compound; symmetry; functional; remark; result
C4H6ClLiN2; #29; r²SCAN+rVV10; -; "ratio of bulk modulus to shear modulus 2.17; longitudinal elastic wave velocity (v_l) 3.38 km s⁻¹; transverse sound velocity 1.80 km s⁻¹; mean sound velocity v_m 2.01 km s⁻¹; Debye temperature T_D 261 K; minimum lattice thermal conductivity κ_min 0.74 W/(m K)"
yttrium palladium fluoride YPd2F8; #12; r2SCAN; -; largest local spin moment inside an integration sphere 0.30 μB
Ba3Cr2O8; C2; r²SCAN+U shifted to the HSE06 gap; -; "calculated absorption onset energy minus bandgap 0.00 eV; direct absorption edge (α = 10 μm⁻¹) 2.50 eV; direct contribution to the absorption coefficient at 589 nm 0.00 per μm; photovoltaic efficiency limit of a 0.5 μm film from direct optical transitions 10.4 %"
thallium osmium fluoride Tl2OsF6; #164; r²SCAN shifted to the HSE06 gap; -; "n_⊥c (λ = 589 nm) 1.85; refractive index along the c axis at 589 nm 1.81"
GdZnSn2 intermetallic; #129; r2SCAN; -; "PDOS(E_F) of gadolinium 5d orbitals per eV per atom of Gd 0.53; PDOS(E_F) of gadolinium 4f orbitals per eV per atom of Gd 0.044; PDOS(E_F) of zinc 3d orbitals per eV per atom of Zn 0.009; PDOS(E_F) of tin 5s orbitals per eV per atom of Sn 0.034; PDOS(E_F) of tin 5p orbitals per eV per atom of Sn 0.34"
Ti4GaSn intermetallic; #12; r2SCAN; metallic, and in good metals electrons carry most of the heat; "electronic thermal conductivity from the Wiedemann–Franz law at room temperature 23 W/(m K); ratio of bulk modulus to shear modulus 1.75; longitudinal elastic wave velocity (v_l) 5.99 km s⁻¹; transverse sound velocity 3.41 km s⁻¹; mean sound velocity v_m 3.79 km s⁻¹; Debye temperature T_D 437 K; minimum lattice thermal conductivity κ_min 1.1 W/(m K)"
yttrium selenide Y2Se; #164; r²SCAN+rVV10; -; "ε_2^inter(0.5 eV) 29; ε_2^inter(0.75 eV) 28; ε_2^inter(1 eV) 17; ε_2^inter(1.25 eV) 17; ε_2^inter(1.5 eV) 15; ε_2^inter(2 eV) 8.3"
Fe2Ni6Au intermetallic; #12; r2SCAN; -; "PDOS(E_F) of iron 3d orbitals per eV per atom of Fe 0.48; PDOS(E_F) of nickel 3d orbitals per eV per atom of Ni 0.77; PDOS(E_F) of gold 5d orbitals per eV per atom of Au 0.17"
V6MnFe5 intermetallic; #71; r2SCAN; -; DOS at E_F 0.64 per eV per atom
BaYCuCoO5; #99; r²SCAN+U; -; density ρ 6.25 g/cm3
Ba2ZnTe2F2; P-4m2; r²SCAN+rVV10; -; "electron effective mass in the ab plane 0.24 m₀; electron mass parallel to the c-axis 0.91 m₀"
Zr2Ir3Al intermetallic; #194; r2SCAN; -; "stiffness coefficient c11 409 GPa; stiffness coefficient c12 126 GPa; stiffness coefficient c13 137 GPa; stiffness coefficient c33 361 GPa; stiffness coefficient c44 39.8 GPa"
rhodium molybdenum oxide RhMoO4; #109; r²SCAN+U; -; "V_zz at the Rh nucleus -2.00 ×10²¹ V/m²; Rh-site field-gradient asymmetry parameter 0.34; V_zz at the Mo nucleus -7.68 ×10²¹ V/m²; Mo-site field-gradient asymmetry parameter 0.13; absolute value of the nuclear quadrupole coupling constant of molybdenum 4.09 MHz; maximum molybdenum nuclear quadrupole resonance (NQR) frequency 1.22 MHz"
iron iridium silicide Fe2IrSi; #99; r2SCAN; -; V/N 12.1 Å³/atom
barium strontium calcium telluride Ba3Sr2CaTe6; #12; r²SCAN+rVV10; -; "electron effective mass for density of states calculations 0.94 m₀; effective density of states for electrons at room temperature 2.3e+19 cm^-3; energy offset of the second conduction band from the first 0.44 eV; m_h* 0.67 m₀; DOS effective mass m*_DOS (holes) 0.83 m₀; valence band effective density of states N_v at room temperature 1.9e+19 cm^-3"
RbPaVO4; Imma; r²SCAN+U; -; "electron effective mass along the b axis 5.5 m₀; electron effective mass along a 18 m₀"
palladium indium telluride Pd5InTe; #123; r2SCAN; -; "V_zz at the In nucleus -1.26 ×10²¹ V/m²; In-site field-gradient asymmetry parameter 0.00; absolute value of the nuclear quadrupole coupling constant of indium 23.5 MHz; maximum indium nuclear quadrupole resonance (NQR) frequency 3.91 MHz; V_zz at the Te nucleus 4.89 ×10²¹ V/m²; Te-site field-gradient asymmetry parameter 0.00"
francium neptunium oxide Fr2NpO4; #139; r²SCAN+U; -; magnetic moment per atom 0.00 μB per atom
cesium neptunium selenide CsNpSe2; #194; r²SCAN+rVV10; -; "calculated minimum direct energy gap 0.69 eV; calculated SOC-corrected band gap 0.30 eV"
Ba3Cr2SbO9; #40; r²SCAN+U; -; "mean net atomic charge of Ba from Bader analysis 1.60 e; mean net atomic charge of Cr from Bader analysis 1.94 e; mean net atomic charge of Sb from Bader analysis 3.07 e; mean net atomic charge of O from Bader analysis -1.31 e"
Mg2ZrRh3 intermetallic; #123; r2SCAN; -; "V_zz at the Mg nucleus -0.01 ×10²¹ V/m²; V_zz at the Zr nucleus 1.47 ×10²¹ V/m²; Zr-site field-gradient asymmetry parameter 0.00; absolute value of the nuclear quadrupole coupling constant of zirconium 6.27 MHz; maximum zirconium nuclear quadrupole resonance (NQR) frequency 1.88 MHz"
Fe3Ni13 intermetallic; #187; r2SCAN; -; "closest Ni–Ni contact distance 2.44 angstrom; NN Fe–Ni separation 2.48 angstrom"
C14H8Mn2N12W; P-1; r²SCAN+rVV10; -; "E_hull 292 meV atom⁻¹; energy of cohesion 5.35 eV per atom; density ρ 2.22 g/cm3; formation enthalpy with spin-orbit coupling 0.049 eV per atom"
yttrium gold sulfide Y7Au2S2; #44; r2SCAN; -; formation enthalpy -1.12 eV per atom